DFT results

| crystal | case | theory | remark | result |
|---|---|---|---|---|
| *MoOI$_{3}$ → *MoOI$_{2}$ + *I on Mo(110) predosed with oxygen to 8.0 atoms nm⁻² | supercell area of 1.12 nm² | RPBE//rev-vdW-DF2 | the layer rearranges into a higher form than its reference, and a lower one may exist; the barrier may be too high, as the path starts above the reactants' lowest state; the saddle has no imaginary mode on a rigid slab | energy barrier for the surface reaction from the adsorbed initial state 0.65 eV; reverse activation energy relative to the separately adsorbed products 0.93 eV |
| CHCHCH(O)CHCCC* dissociation to CCHCH(O)CHCCC* + H* at the (10-11) surface of ruthenium | - | rev-vdW-DF2 | this method missed its lab check | energy barrier for the surface reaction from the adsorbed initial state 0.22 eV |
| reaction RhO(Cp)* → Rh(Cp)* + O* on Rh(211) | - | optB88-vdW//rev-vdW-DF2 | the same calculation in rev-vdW-DF2 missed its lab check; a bond is so stretched that an adsorbate may be little more than its pieces; the barrier may be far too high, as the path may not begin at the reactant's lowest pose | energy barrier for the surface reaction from the adsorbed initial state 0.50 eV |
| reaction Ir(CH3C(O)CC(CH3)O)(acac)2* → Ir(acac)2* + CH3C(O)CC(CH3)O* on Ir(211) | acac: acetylacetonate | r2SCAN+rVV10//rev-vdW-DF2 | the same calculation in rev-vdW-DF2 missed its lab check; the barrier may be too low, as DFT didn't follow the whole path | energy barrier for the surface reaction from the adsorbed initial state 0.32 eV |